First-principles data

## tetragonal Nb2TiMoC4 (niobium titanium molybdenum carbide) (space group I-4m2, #119), Fe_Mo, site fraction 1/4
DFT-r2SCAN results
a: 4.412 Å
unit-cell edge length c: 8.811 Å
mean distance between the dopant and its 6 nearest neighbours: 2.208 Å
change in average atomic volume: -0.145 %